{"compound": "Na2NbO6Ta", "space_group": "P4/mmm", "system": "under uniaxial strain of +1.2% in the [110] direction", "method": "PET-OMat-S (machine-learned potential)", "strain energy Es [meV per atom]": 1.274, "uniaxial stress σ (positive in tension) [GPa]": 2.657}